Task: estimate the ωB97M-V/SMD//B3LYP-D4 with no outer waters result for the [Au(NH₃)(H₂O)]⁺ cation in water (linear structure, 2S + 1 = 1).
Answer: Wiberg bond index between Au and coordinated ammonia 0.47 and Au–OH2 Wiberg bond index 0.28